Simulation summary

Formula  Symmetry  Method  Result
La2RhPd2  Amm2  r²SCAN  reflectivity (450 nm) 50 %; reflectivity (550 nm) 47 %; reflectivity (633 nm) 48 %; reflectivity (650 nm) 49 %
La6S2SeTe3  C2/m  r²SCAN+rVV10  compression modulus 69 GPa
BaMgSn2  Pnma  r²SCAN  unscreened Drude plasma energy 1.56 eV; lowest bare plasma energy over all polarisations 0.86 eV; lowest plasmon excitation energy 10.90 eV; solar absorptance at zero transmittance 49 %; T_lum (film thickness 10 nm) 18 %; hyperbolic spectral bandwidth Δ(ħω) 0.00 eV
Pa  I4/mmm  r²SCAN  unscreened Drude plasma energy 8.71 eV; lowest bare plasma energy over all polarisations 8.38 eV; lowest plasmon excitation energy 14.44 eV; −ε_1/ε_2 at 633 nm 0.83; solar absorptance at zero transmittance 23 %; T_lum (film thickness 10 nm) 13 %
BiCe3Cl4O4  Pmm2  r²SCAN+U  DOS effective mass m_d* of the conduction band 2.0 m0; electron effective density of states (Nc) at 300 K 7.1e+19 per cm³; ΔE to next CB (same spin) 0.18 eV; spin splitting between the conduction band edges 0.41 eV; density of states effective mass of holes 15 m0; VB effective density of states at 300 K 1.4e+21 per cm³
L12 MnNi3  Pm-3m  r²SCAN  ratio of absorption cross-section to particle volume for a small sphere suspended in water at wavelengths of 400 to 700 nm 10 μm²/μm³; ratio of absorption cross-section to particle volume for a small sphere suspended in water at wavelengths of 700 to 1350 nm 5.9 μm²/μm³
Au2RbSe2Tl  Amm2  r²SCAN+rVV10  mean Rb Bader volume 26.4 Å³; mean Tl Bader volume 31.1 Å³; mean Au Bader volume 29.5 Å³; mean Se Bader volume 31.0 Å³
IrPdSb  P2_1/m  r²SCAN  unscreened plasma frequency 3.05 eV; rms electron group velocity at E_F 5.68 ×10⁵ m/s; ρ_0λ product 31.1 ×10⁻¹⁶ Ω m²; lowest plasma frequency ω_p 2.89 eV; maximum plasma frequency 3.22 eV; ρλ product along the best axis 28.2 ×10⁻¹⁶ Ω m²
NiCu2Au  P4/mmm  r²SCAN  Ni 3d partial density of states at the Fermi level per eV per Ni atom 0.67; Cu 3d partial density of states at the Fermi level per eV per Cu atom 0.13; Au 5d partial density of states at the Fermi level per eV per Au atom 0.051
Ba2Ga7Mg  P-4m2  r²SCAN  interband part of Im ε(ω) at a photon energy of 0.5 eV 62; interband part of Im ε(ω) at a photon energy of 0.75 eV 38; interband part of Im ε(ω) at a photon energy of 1 eV 28; interband part of Im ε(ω) at a photon energy of 1.25 eV 26; interband part of Im ε(ω) at a photon energy of 1.5 eV 23; interband part of Im ε(ω) at a photon energy of 2 eV 28
stannite-type Cu2FeSe4Sn  -  r²SCAN  Curie-Weiss temperature θ_CW -136 K
Ga2PdSc  Cmcm  r²SCAN  electron occupation of the 3d subshell per scandium atom 1.8; scandium 3d band centre (filled states only, Fermi level at zero) -1.94 eV; electron occupation of the 4d subshell per palladium atom 9.2; palladium 4d band centre (filled states only, Fermi level at zero) -3.78 eV; electron occupation of the 4s subshell per gallium atom 1.1; gallium 4s band centre (filled states only, Fermi level at zero) -6.88 eV
CaHfIr2Sc  I-4m2  r²SCAN  ⟨ε_2^inter⟩ (800–2500 nm) 21
CsI2Tl  P4/mmm  r²SCAN + SOC  r2SCAN gap with SOC 2.49 eV
CrBrF6  P21  r²SCAN+rVV10  highest spin moment in any atom-centred sphere 2.36 μB; mean spin splitting ⟨ΔE_s⟩ of the filled bands (topmost 1 eV) 0.009 eV; avg. spin splitting (CBM to CBM + 1 eV) 0.022 eV; stabilization energy of the best altermagnetic state over the best competing magnetic state 0.0 meV per magnetic atom
Mg2SrZn  Cmcm  r²SCAN  nearest-neighbour Mg–Zn distance 2.81 Å; nearest-neighbour Sr–Zn distance 3.26 Å
CsF6ScV  Imma  r²SCAN+U  magnetic moment 0.33 μB per atom
Ca2MgTaO6  P21/c  r²SCAN  compression modulus 137 GPa
VMnP  P-62m  r²SCAN  principal EFG component V_zz at the V site -2.39 ×10²¹ V/m²; EFG asymmetry parameter η at the V site 0.83; modulus of the vanadium nuclear quadrupole coupling e²Qq/h 3.00 MHz; frequency of the uppermost V NQR line 0.596 MHz; principal EFG component V_zz at the Mn site -0.91 ×10²¹ V/m²; EFG asymmetry parameter η at the Mn site 0.35
Cu3Pd4Sb2  C2/m  r²SCAN  (ρλ)_max (worst transport axis) 16.0 ×10⁻¹⁶ Ω m²
BaPtGe2  Cmcm  r²SCAN  nearest-neighbour Pt–Ge distance 2.58 Å; nearest-neighbour Ba–Ge distance 3.32 Å
BiRb2Te4U  P2/m  r²SCAN+rVV10  magnetic moment 0.00 μB per atom
Ba3Fe2O9W  P6_3mc  r²SCAN+U  VB1–VB2 splitting in the spin channel of the VBM 0.00 eV
K2S2  P-62m  r²SCAN+rVV10  volume per atom 29.8 Å^3/atom